Computed values

At the derived from G0W0 from HSE06 level, CoAcH6 in R-3m, rhombohedral (start: HSE06) shows a lowering of the HSE06 energy gap Eg by one-shot GW of 0.01 eV.